DFT results

Task: estimate the DFT-PBEsol result for cubic MgCuBe₄ (F4̄3m, #216).
Answer: volume 10 Å3/atom

Task: estimate the DFT-r2SCAN result for Sr3YO4 (Pm-3m).
Answer: ΔR between polarizations at 555 nm 0 points

Q: What does DFT-r2SCAN give for MoBO3 (P-62c)?
A: The elastic shear modulus is 57 GPa and the modulus of elasticity is 149 GPa.

Q: What does DFT-r2SCAN give for hexagonal BaAg₄Zn (P6̄m2, #187)?
A: The ΔHf is -0.2 eV per atom.

Task: estimate the DFT-r2SCAN result for rhombohedral GaGeSiP (R3m, #160).
Answer: magnetization M 0.0 Bohr magnetons per atom

Task: estimate the r²SCAN+rVV10 result for rhombohedral TlBiS₂ (R3̄m, #166).
Answer: density ρ 7.41 g/cm3, E_compound − E_competing phases -21 meV per atom and cohesive energy of the solid 3.26 eV per atom

Q: What does r²SCAN+rVV10 give for trigonal MgBe₄Te₄S (P3m1, #156)?
A: The volume is 23 Å3/atom.

Experimentally, Zn2SiO4 (willemite, R-3) has a band gap of 5.4 eV.
Task: estimate the DFT-HSE06 result for tetragonal Zn₂SiO₄ (I4̄2d, #122).
Answer: calculated energy gap 4.7 eV

Q: What does AMSET without the carriers' screening of phonons (r²SCAN's bands fitted to HSE06's, with spin-orbit coupling) give for orthorhombic CsGaP₂ (P2₁2₁2₁, #19)?
A: The fraction of hole scattering due to polar phonons in the pure crystal at 900 K is 86 %, the ratio of the maximum p-type power factor along the best axis to the worst-axis power factor at the same carrier concentration (AMSET, 900 K) is 11.7, the (S²σ)_max for hole doping along the highest-PF axis (AMSET, T = 900 K) is 16.0 μW/(cm K²), the electrical conductivity σ computed with AMSET for 10¹⁹ cm⁻³ hole doping at 900 K is 2 S/cm and the μh (p = 10¹⁹ cm⁻³, 900 K, AMSET) is 1 cm2/V·s.

Task: estimate the DFT-HSE06 result for rhombohedral ordered Mg₀.₅Hg₀.₅O (R3̄m, #166).
Answer: calculated energy gap 3.2 eV

Task: estimate the DFT-r2SCAN result for monoclinic SrCaVMoO₆ (C2/c, #15).
Answer: ΔHf -2.8 eV per atom

Task: estimate the fully quasi-harmonic phonons in HSE06 (with r²SCAN's k-mesh correction) result for cubic Ga₄Si₃P₃N₁₃ (P4̄3n, #218).
Answer: αV/3 (300 K, full QHA, HSE06) 2.6 10⁻⁶/K

Q: What does Boltzmann equation in PET-MAD, on a structure that the potential relaxed and DFT didn't give for orthorhombic PbPt₂O₆ (Pbcn, #60) (temperature: 300, grain: 50)?
A: The wave-like tunneling fraction of κL at 300 K from the Boltzmann transport equation with a machine learning potential is 3.42 %, the relative weight of the four-phonon channel in the scattering of phonons that carry heat, from MLIP-based Boltzmann transport at 300 K is 4.0 %, the phonon MFP at 50% of cumulative κL at 300 K from the Boltzmann transport equation with an MLIP is 71.1 nm, the lattice thermal conductivity along the a axis at 300 K from the Boltzmann transport equation with a machine learning interatomic potential is 9.73 W m⁻¹ K⁻¹, the κL along b at 300 K (BTE, MLIP) is 9.48 W m⁻¹ K⁻¹ and the lattice thermal conductivity along [001] at 300 K obtained by solving the BTE with MLIP force constants is 10.82 W m⁻¹ K⁻¹.

Task: estimate the r²SCAN+U result for tetragonal K₄ZnMnV₄O₁₄ (P4₂/m, #84).
Answer: volume 17 Å3/atom

Task: estimate the DFT-r2SCAN result for cubic MgAgSb (F4̄3m, #216).
Answer: ΔHf -0.3 eV per atom

Q: What does DFT-r2SCAN give for the (001) surface of tetragonal LiLaMg₂ (P4/nmm, #129)?
A: The surface energy per unit area is 0.7 J/m^2.

Q: What does r²SCAN+rVV10 with the gap of HSE06, with independent particles give for trigonal Bi₅Pd₂Ge₃Sb₅O₃₀ (P312, #149)?
A: The k_film(193 nm) is 1.19 and the n (film, λ = 193 nm) is 2.24.

Task: estimate the PBEsol, with the gap widened to HSE06's result for hexagonal ordered W₀.₅Mo₀.₅SeS (P6̄m2, #187) (carriers: holes).
Answer: electronic part of the relative permittivity after widening the bandgap to that of HSE06 12.6 and static dielectric constant with the band gap corrected to the HSE06 value 12.9

Task: estimate the DFT-r2SCAN result for monoclinic HgCd₃GeTe₆ (Cc, #9) (temperature: 300).
Answer: lattice thermal conductivity along the most conductive direction at 300 K (BTE, r2SCAN) 0.44 W m⁻¹ K⁻¹, Tr(κL)/3 of the isotopically pure material at 300 K (BTE, r2SCAN functional) 0.42 W m⁻¹ K⁻¹, 4-phonon to total scattering rate ratio for heat-carrying modes (phonon BTE, r2SCAN, 300 K) 16.9 %, Λ50 at 300 K (phonon BTE, r2SCAN) 48.5 nm, r2SCAN-BTE κl ∥ a at 300 K 0.44 W m⁻¹ K⁻¹ and r2SCAN lattice thermal conductivity κL in the b direction at 300 K from the phonon Boltzmann equation 0.40 W m⁻¹ K⁻¹

Task: estimate the DFT-r2SCAN result for rhombohedral LaThSc₂Sb₄ (R3̄m, #166).
Answer: ΔHf -1.2 eV per atom

Q: What does r²SCAN+rVV10 give for monoclinic NaBi₃S₅ (C2/m, #12)?
A: The bulk modulus K is 44 GPa.

Task: estimate the DFT-r2SCAN result for NaCoMnGeO6 (P312).
Answer: volume 12 Å3/atom

Q: What does Boltzmann equation in r²SCAN+U give for Ni4VO4(PO4)F2 (P21/c)?
A: The r2SCAN+U coherence fraction κC/(κP + κC) at 300 K is 19 % and the mean relative phonon linewidth at 300 K (r2SCAN+U) is 2.0 %.

Q: What does DFT-r2SCAN give for the (202̄1) surface of hexagonal ScHf₃B₈ (P6/mmm, #191)?
A: The surface energy per unit area is 3.0 J/m^2.

Task: estimate the DFT-HSE06 result for monoclinic Pt₂GeP₂S (Pc, #7).
Answer: magnetization M 0.0 Bohr magnetons per atom

Q: What does r²SCAN+rVV10 give for the (123̄0) surface of hexagonal AuMo₃Te₃ (P6₃/m, #176) (remark: perhaps lowered by a distortion)?
A: The surface energy per unit area is 0.4 J/m^2.

Q: What does r²SCAN+rVV10 give for orthorhombic CsSb (Pnma, #62)?
A: The ΔHf is -0.6 eV per atom.

Task: estimate the DFT-HSE06 result for Be2Si3CN4 (C2).
Answer: calculated smallest direct band-gap energy Eg,dir 3.87 eV, density ρ 3.25 g/cm3 and E_compound − E_competing phases 38 meV per atom

Q: What does DFT-r2SCAN give for monoclinic AlSbO₄ (P2₁/c, #14)?
A: The density ρ is 5.73 g/cm3, the E_compound − E_competing phases is 10 meV per atom and the cohesive energy of the solid is 5.22 eV per atom.

Q: What does DFT-r2SCAN give for tetragonal Y₄BiTiTe₄ (I4/m, #87) (wavelength: 633, thickness: 10)?
A: The avg. imaginary dielectric constant from band-to-band transitions (800–2500 nm) is 26.9.

Task: estimate the QSGW with the vertex result for cubic LiBiS₂ (Fd3̄m, #227).
Answer: QP energy gap at the vertex-corrected QSGW level 2.68 eV and Eg^dir (QSGW + vertex) 2.84 eV

Task: estimate the r²SCANh result for tetragonal Li₂Zn₃GeP₄ (P4̄2m, #111).
Answer: calculated smallest direct band-gap energy Eg,dir 1.41 eV, density ρ 3.89 g/cm3 and E_compound − E_competing phases 56 meV per atom